DFT results

clean a-HfO2 surface, reaction Mo(CO)6 → Mo(CO)5* + CO, 1.19 nm² cell / ωB97M-V//r2SCAN+rVV10 (remark: not checked against measurements; one patch of a glass that a learned potential made) / reaction energy from the separated reactants to the adsorbed products: -1.03 eV / ΔEr for non-interacting reactants going to non-interacting products: -0.67 eV / desorption energy of the gaseous by-product: 0.35 eV